Calculated properties

r2SCAN+rVV10 run on Cl5 Li1 Mg1 Pb1 (space group #15) finished: average net Bader charge per Li atom = 0.89 e, average net Bader charge per Pb atom = 1.40 e, average net Bader charge per Mg atom = 1.74 e, average net Bader charge per Cl atom = -0.81 e
r2SCAN run on Mg3PN (space group Pm-3m) finished: stiffness coefficient c11 = 209 GPa, stiffness coefficient c12 = 45.9 GPa, stiffness coefficient c44 = 89.0 GPa
r2SCAN run on Au1 Mg1 Pd1 Zr1 (space group #216) finished: reflectivity (450 nm) = 39 %, reflectivity (550 nm) = 43 %, reflectivity (633 nm) = 48 %, reflectivity (650 nm) = 50 %
r2SCAN run on WMo (space group Imma) finished: number of electrons in occupied 5d states per W atom = 4.8, W 5d-band center vs. EF (occupied states) = -3.14 eV, number of electrons in occupied 4d states per Mo atom = 5.2, Mo 4d-band center vs. EF (occupied states) = -3.08 eV
r2SCAN+rVV10 run on Rb2NiFeS4 (space group Fddd) finished: valence band effective density of states Nv at room temperature = 6.2e+19 cm^-3, energy offset ΔE to the next same-spin valence band = 0.00 eV, magnitude of the VBM offset between spin channels = 0.50 eV
r2SCAN run on Pd3Cu5Au3 (space group Cm) finished: stiffness coefficient c44 = 64.4 GPa, stiffness coefficient c55 = 30.7 GPa, stiffness coefficient c66 = 67.7 GPa, stiffness coefficient c15 = -11.6 GPa, stiffness coefficient c25 = 1.6 GPa, stiffness coefficient c35 = 8.7 GPa
HSE06 run on Fr2 S8 U3 (space group #12) finished: calculated electronic band gap = 0.65 eV
r2SCAN+U shifted to the HSE06 gap run on O6 Ta1 Ti2 (space group #102) finished: long-wavelength limit of the optical refractive index n∞ = 2.37, electronic dielectric constant = 5.64, refractive index n (λ = 589 nm) = 2.58, static electronic birefringence = 0.289, birefringence value (Δn) at λ = 589 nm = 0.647, photon energy at which the direct absorption coefficient reaches 1 μm⁻¹ = 1.88 eV
r2SCAN+rVV10 run on C12H12AgNO3S (space group P21) finished: NN C–H separation = 1.08 Å, NN C–N separation = 1.34 Å, shortest C–C bond length = 1.39 Å, NN O–S separation = 1.46 Å, NN Ag–N separation = 2.21 Å
r2SCAN+rVV10 shifted to the HSE06 gap run on BaGa2Se2S2 (space group Cccm) finished: photon energy at which the direct absorption coefficient reaches 1 μm⁻¹ = 4.13 eV, calculated absorption onset relative to the band gap = 0.97 eV, photon energy at which the direct absorption coefficient reaches 10 μm⁻¹ = 4.28 eV, linear absorption coefficient (direct transitions, 589 nm) = 0.00 per μm, ideal solar conversion efficiency of a 0.5 micron thick PV cell without phonon-assisted absorption = 0.0 %
r2SCAN run on Ir2 Mg9 Sr1 (space group #141) finished: shear modulus G = 28.9 GPa, E-modulus = 73.3 GPa, Poisson ratio = 0.27, crystallographic density Dx = 4.45 g/cm3, hydrostatic bulk modulus = 52.4 GPa, universal elastic anisotropy (AU) = 0.09
r2SCAN run on Ag3 Cu2 Pd3 (space group #71) finished: mean Bader atomic volume of palladium = 16.4 Å³, mean Bader atomic volume of copper = 11.5 Å³, mean Bader atomic volume of silver = 15.6 Å³
r2SCAN run on Hf2 Nb2 Rh1 (space group #139) finished: C_abs/V of a small sphere in water (400–700 nm) = 13 μm²/μm³, C_abs/V of a small sphere in water (700–1350 nm) = 4.2 μm²/μm³
r2SCAN run on CaCr2O7 (space group P21) finished: Ca-site Vzz = 2.29 ×10²¹ V/m², electric field gradient asymmetry η at the calcium nucleus = 0.77, unsigned quadrupole coupling constant (QCC) of Ca = 2.26 MHz, highest nuclear quadrupole resonance frequency of calcium = 0.454 MHz
r2SCAN run on Ca2Ga3Al (space group Fmmm) finished: partial DOS of Ca 3d states at EF per eV and Ca atom = 0.42, partial DOS of Ga 4s states at EF per eV and Ga atom = 0.005, partial DOS of Ga 4p states at EF per eV and Ga atom = 0.46, partial DOS of Al 3p states at EF per eV and Al atom = 0.43
r2SCAN run on Ca2 Eu1 O8 V2 (space group #166) finished: energy offset ΔE to the next same-spin valence band = 0.00 eV